DFT results

## α-quartz SiO₂(101̄0), vicinal silanol density 7.6 nm⁻², band of the Si-O stretch of OH bonded to Hf and Si (2 modes per cell) at the reacting site after the step O-H* + HfCl4 → O-HfCl3* + HCl, 1.3 nm² per periodic cell
PBEsol results
remark: the product may have lower forms
mean length of the bonds involved in the stretch: 1.649 Å

## SiH₃N(CH₃)₂ on Me-amd-precovered Ni/Si-terminated NiSi(111) (1.9 Me-amd/nm²), 1.54 nm² cell, Me-amd: N,N'-dimethylacetamidinate
rev-vdW-DF2 results
remark: the layer rearranges into a higher form than its reference, and a lower one may exist; an adsorbed state may be short-lived; the search may have missed a lower arrangement of the layer
net adsorbate charge (Bader partitioning of the electron density): -0.65 e
adsorption-induced work function shift Δφ: -0.48 eV
top harmonic vibrational frequency of the adsorbed species: 3004 cm-1

## clean (111) facet of bixbyite-structured In₂O₃, surface O atom (bonded to 2 In, and to Si of the adsorbate; 0.2 Å above the adsorbate-free surface's top heavy atom) beside reacted SiCl4 (split into Cl3Si (on O) and Cl (on In)), adsorbate coverage of 0.56 per nm²
HSE06 ΔSCF on r2SCAN+rVV10 geometries results
remark: its lab check passed, but had no case like this; other products may be lower
O 1s core ionization energy (relative to the vacuum level of the surface with no adsorbate, calibrated using one experimental peak): 536.79 eV
O 1s chemical shift referenced to the substrate's own O 1s line: 1.88 eV

## Ru in P6₃/mmc, interstitial-substitutional O-P pair (P on the Ru site), 96-atom host supercell, defects separated by 3.31 Å, no host atom adjacent to both, 4 ruthenium atoms next to the oxygen
RPBE on rescaled r2SCAN geometries results
remark: not checked against measurements
binding energy E_b (positive values indicate an attractive interaction): 0.069 eV

## Mo2N in I41/amd, Fe on Mo's site
r²SCAN results
Fe Bader charge: 0.64 e
local magnetic moment on Fe: 2.97 Bohr magnetons
relaxation volume: -1.5 Å^3
closest Fe-N contact: 2.09 Å

## In-Ga-Zn oxide (amorphous, 3:1:1 metal atomic ratio), O atom (bonded to 3 In and 1 Zn; 3.69 Å from the defect) at an O vacancy with one H 3.6 Å away (charge -1; as H on metal; the missing O was bonded to 2 In and 1 Zn; the metals nearest to the vacant site are In at 1.6 Å, In at 2.1 Å, In at 2.2 Å, Zn at 2.6 Å and Zn at 3.1 Å)
r²SCAN results
remark: such values missed their lab check; a learned potential made the glass; it may ionize in a larger cell; metals trap two of the electrons, and in HSE06 such forms are almost never as stable as charge +1
¹⁷O C_Q: 3.04 MHz
EFG asymmetry parameter η: 0.75

## decomposition step of surface-bound cyclic CCCH₂CH₂CCCHCH to cyclic CCCH₂CHCCCHCH plus adsorbed H on Ir(100)
rev-vdW-DF2 results
remark: not checked against measurements
energy of reaction with all species adsorbed separately: -0.08 eV

## InAl3As4 in P-43m, Pb on Al's site, an ordered alloy
HSE06 results
remark: this method missed its lab check on levels
FWHM at 300 K of the luminescence from hole capture by a centre of charge 0: 0.26 eV

## Co in P63/mmc, free-standing 1.19 nm thick (0001) film, 6 atomic layers, with 9.6 F atoms/nm² adsorbed in an ordered layer on the top face
r2SCAN on rescaled PBEsol geometries results
largest local magnetic moment on any atom: 2.05 Bohr magnetons
lowest site magnetic moment (largest moment taken as positive): 0.12 Bohr magnetons
sum of local magnetic moments per 13-atom cell: 22.48 Bohr magnetons

## 4H-SiC, Al_Si–Va_C, hexagonal (h) Si site and quasicubic (k) C site, spin moment 0 μB (q = -1) and 1 μB (q = -2), metastable at q = -1
HISS results
remark: the spin is unsure; this method missed its lab check
(−/2−) level relative to the valence band maximum: 3.41 eV
(−/2−) level's depth below the conduction band minimum: 0.27 eV

## aqueous cleavage of the Si-N bond of Si(OSi(OH)3)(OH)2-NHSiH3 (a cluster model of nitride with silica on it) by H2PO4⁻, 3 additional explicit water molecules, 1 M etchant, associative mechanism
r2SCAN-D4/SMD//B3LYP-D4 results
remark: this method missed its lab check; the change with temperature is unreliable; ωB97M-V's Si-N barriers are far below those from measured etch rates
log10(k_Eyring/s⁻¹) per bond at 80 °C with 1 mol/L etchant: 6.2
log10(k_Eyring/s⁻¹) per bond at 160 °C with 1 mol/L etchant: 6.1

## fluorinated monoclinic HfO2(-111), with 18.3 F per nm², reaction Hf(OH)4* → Hf vacancy + Hf(OH)4(g) at a top Hf atom (originally bonded to 6 F; already out on the surface, 6.3 Å from its lattice site), in a rebuilt form of the surface, 1.31 nm² cell
HSE06-D3(BJ)//r2SCAN+rVV10 results
remark: not checked against measurements; a state is an ion pair, not a neutral adsorbed molecule; a state may be metastable; includes a rearrangement of the surface; the surface has many rebuilt forms, and lower ones may exist; the surface is metastable, as it has a lower form
etch product desorption energy: 4.08 eV

## pristine Ni(111), ordered monolayer of the carboxylic acid C11H5F17O2 (R-COOH → RCOO* + ½ H2, R = 1H,1H,2H,2H-perfluorodecyl), packing density 3.21 molecules/nm², 1 per supercell
BEEF-vdW on rev-vdW-DF2 geometries results
remark: not checked against measurements; uncertain by about 0.2 μB
Δμ_spin of the ferromagnetic slab (coated − uncoated): 0.1 μB per molecule

## amorphous InGaZnO4 with 6.9 OH per nm², surface O atom (bonded to Ga, Zn and In, and to Hf of the adsorbate; 1.9 Å below the adsorbate-free surface's top heavy atom) beside the adsorbed product of the step O-HfCl3* + H2O → O-HfCl2(OH)* + HCl (earlier: HfCl4 binds at O-H and loses Cl as HCl), coverage 0.86 per nm²
r2SCAN ΔSCF on r2SCAN+rVV10 geometries results
remark: its lab check passed, but had no case like this; one small patch, and a learned potential made the glass; the surface is metastable, as it has a lower form; the product may have lower forms
O 1s core ionization energy (relative to the vacuum level of the surface with no adsorbate, calibrated using one experimental peak): 534.87 eV
O 1s chemical shift referenced to the substrate's own O 1s line: 0.32 eV
initial-state term of ΔE_B(O 1s) relative to the substrate line: 0.19 eV
final-state term of ΔE_B(O 1s) relative to the substrate peak: 0.13 eV

## a-Ga-Zn-O (cation ratio Ga:Zn = 5:1), O atom (bonded to 2 Ga and 1 Zn; 3.98 Å from the defect) at an O vacancy (charge 0; the missing O was bonded to 3 Ga; nearest metals Ga at 1.5 Å, Ga at 1.7 Å, Ga at 2.4 Å, Ga at 3.1 Å and Ga at 3.4 Å)
r²SCAN results
remark: such values missed their lab check; a learned potential made the glass; the sign means little, as η is near 1
¹⁷O C_Q: -5.17 MHz
EFG asymmetry parameter η: 0.90

## a 6-atom Bi cluster on bare Si(100), with buckled dimers (p(2×2)), lowest form found, unreacted with the surface
rev-vdW-DF2 results
remark: the same calculation in r2SCAN+rVV10 missed its lab check
island binding energy per atom with respect to well-separated adatoms (> 0 if bound): 0.67 eV
adatom detachment energy (one atom, final state an isolated adatom): 1.08 eV
cluster binding energy per atom with respect to atoms in vacuum (> 0 if bound): 3.42 eV
energy required to break up into separate 4- and 2-atom clusters on the surface: -0.09 eV
energy required to break up into separate 3- and 3-atom clusters on the surface: 0.48 eV

## 5-atom Co cluster on the bare α-MoO₃(010) surface, lowest-lying isomer found, unreacted with the support
r2SCAN+rVV10 results
remark: this method missed its lab check; an atom lies within the surface; the flat form isn't level; the reference is hcp Co, though this method puts fcc lower
E_f/atom, referenced to the bulk metal: 1.00 eV

## Pt_Mo in free-standing monolayer 2H-MoS₂
r2SCAN+rVV10 results
remark: such values missed their lab check
(0/−) level's depth below the conduction band minimum: 0.39 eV

## amorphous In-Ga-Zn oxide (In:Ga:Zn = 2:3:1), 102 O atoms, defect-free, quenched sample 4
LAK on r2SCAN geometries results
remark: such values missed their lab check; a learned potential made the glass
mean absolute C_Q(¹⁷O) (all sites): 4.07 MHz
mean absolute ¹⁷O quadrupolar coupling constant C_Q over the 72 sites coordinated by 3 metal atoms: 4.63 MHz
mean absolute ¹⁷O quadrupolar coupling constant C_Q over the 29 sites coordinated by 4 metal atoms: 2.65 MHz

## monoclinic HfO₂, point defect Se_O, charge +3, spin 1/2, on the O site with 3 Hf at a mean 2.08 Å, about C1 symmetry, nucleus: O with 1 Se at 1.98 Å and 3 Hf at 2.13 to 2.24 Å, 1.98 Å from the atom with the most spin
PBEsol on HSE06 geometries results
remark: this charge is never the stable one
¹⁷O isotropic hyperfine coupling constant: -18.1 MHz
anisotropic part b of the ¹⁷O hyperfine interaction (A∥ = a_iso + 2b): -13.1 MHz
¹⁷O quadrupolar coupling constant C_Q: -4.84 MHz
local spin population from Voronoi analysis: 0.085 electrons

## bare Cu(111), Cl atom (in a molecule with no bond to the surface; bonded to Si; one of 3 alike) of intact adsorbed Si(nPr)Cl3, coverage 1.14 per nm²
r2SCAN on r2SCAN+rVV10 geometries results
remark: at best metastable, as a reacted form is lower
initial-state Bader charge of Cl (no core hole): -0.76 e
net Bader charge of the core-ionized chlorine atom, core-hole charge included: -0.07 e
Bader electron gain ΔN of the adsorbate in response to core ionization (overestimates the transferred charge): 0.36
max–min spread in initial-state Cl 2p3/2 chemical shifts among like atoms: 0.21 eV

## the first transition state in the aqueous oxidation of the In-P bond of In(OH)2(H2O)-PH2 (a cluster model of InP) by H2O2, 2 further explicit waters, etchant at 1 mol/L, multistep oxidation; at this point: P-O forms, O-O breaks and H transfer
B3LYP-D4/C-PCM results
In(central)–P(leaving) bond length: 2.536 Å
imaginary frequency magnitude: 512 cm-1

## CdTe, point defect Va_Cd, spin magnetic moments of 0 and 1 μB in charge states 0 and -1, respectively
r²SCAN results
remark: the spin is unsure; one charge is never the lowest (negative U); from an extrapolated curve; such values missed their lab check
Franck–Condon shift d_FC in charge state 0, from the geometry of charge state -1: 0.87 eV

## reaction SiH3N(CH3)2* → N(CH3)2* + SiH3* on Si-terminated tetragonal WSi2(112) precovered with 4.0 N(CH3)2 per nm², slab cell with a surface area of 1.24 nm²
RPBE//rev-vdW-DF2 results
remark: only an estimate, as no saddle converged
E_a,app (from the gas-phase reactant): 3.50 eV